DFT results

- rutile HfO2 (P42/mnm): DFT-PBE ΔE vs. fluorite phase -60.89 meV/atom